crystal  symmetry  case  theory  remark  ΔH_f [eV/atom]  observed
Ba2LiScO4  P4/mmm  -  LDA  doubtful: it includes the strain energy of another functional's geometry  -3.21  -
YAlO3  R3m  -  SevenNet-0+D3(BJ) (machine-learned potential)  -  -2.73  YAlO3 (perovskite, Pnma): formation enthalpy -1813.4 kJ/mol, or -3.7589 eV/atom (298 K)
LaBiSc2O6  R32  -  RPBE  -  -2.81  -
Ca2Cl3Br  P3m1  -  PBE+D3(BJ)  -  -2.47  -
PdNi  P-3m1  -  GGA-PBEsol  -  0.09  -
BaAs2  P6/mmm  -  PBE+D3  -  -0.78  -
PbSnPAs  R3m  -  revPBE+D3(BJ)  -  0.15  -
Ga5P2As2Sb  I-4m2  -  GGA-PBE  -  -0.32  -
HgZn2Sn3P6  P-4m2  -  GGA-PBE  -  -0.11  -
In3GaSb4  R3m  -  PET-OMat-S (machine-learned potential)  -  -0.11  -
Ti2MoWSi8  C222  -  WC  doubtful: it includes the strain energy of another functional's geometry  -0.53  -
ScAlO3  R32  -  GGA-PBE  doubtful: it includes the strain energy of another functional's geometry  -3.19  -
rutile-type SiO2  -  -  BLYP+D4  -  -2.83  formation enthalpy -874.4 kJ/mol, or -3.0207 eV/atom (stishovite, 298 K)
CsTlI2  P-3m1  -  GGA-PBEsol  -  -1.20  -
GeY2O4  I4/mmm  -  LDA  doubtful: it includes the strain energy of another functional's geometry  -2.61  -
GeHfO3  Pm-3m  -  GGA-PBE  -  -2.09  -
VPtS2Se2  Pm  -  PET-OMat-S (machine-learned potential)  doubtful: it includes the strain energy of another functional's geometry  -0.48  -
MgZnSe2  P3m1  -  PET-OMat-S (machine-learned potential)  -  -0.97  -
Li2SbAsO6  R-3  R-3 order with 0% unlike pairs  GGA-PBEsol  -  -1.64  -
SnSi4C5  I-4  -  GGA-PBEsol  -  -0.04  -
SnSi2Ge3  I-4m2  -  SevenNet-l3i5 (machine-learned potential)  -  0.04  -
zincblende SiGe  F-43m  -  AM05  -  0.03  -
Eu3MoC7  Cmcm  -  PBE+U  -  0.31  -
SnSi7Ge8  Cm  -  r²SCAN  doubtful: it includes the strain energy of another functional's geometry  0.04  -
Ti5AlSiC3  R3m  -  GGA-PBEsol  -  -0.86  -
Ni5AuSn2  Amm2  -  GGA-PBEsol  -  -0.16  -
Mo2GeSi3  Amm2  -  LAK  -  -0.27  -
YGaN2  Cm  -  GGA-PBE  doubtful: it includes the strain energy of another functional's geometry  -0.87  -
Zn2SnGeN4  Pc  -  GGA-PBE  -  -0.04  -
Hg3Zn  Fm-3m  -  r²SCAN  doubtful: it includes the strain energy of another functional's geometry  0.18  -
CaIrO3-type Ga2O3  Cmcm  -  GGA-PBEsol  -  -1.68  Ga2O3 (C2/m): formation enthalpy -1079 kJ/mol
InGaAl2Se6  Cm  -  r²SCAN  doubtful: it includes the strain energy of another functional's geometry  -0.75  -